Task: estimate the DFT (PBEsol) result for the point defect V_Al[0] (site 2 of 3) in TiRh4Al3 (#123) (32-atom cell, from the pure elements).
Answer: defect formation energy 2.46 eV

Q: What does hybrid DFT (HSE06) give for a (110)-oriented Fe5Pt4Ni surface (#47) (4.3 Å film)?
A: The density of states within about 0.2 eV of the Fermi level is 0.359 states/eV per atom and the largest spin moment on one atom is 3.690 μB.

Task: estimate the hybrid DFT (HSE06) result for FeIrB (Fdd2).
Answer: density of states within about 0.4 eV of the Fermi level 0.245 states/eV per atom, spin polarisation near the Fermi level -43.80 % and largest spin moment on one atom 3.206 μB

Task: estimate the EV93 result for the (001) surface of BaCuGa2 (Cmcm) (14.2 Å film) (remark: doubtful).
Answer: density of states within about 0.2 eV of the Fermi level 0.455 states/eV per atom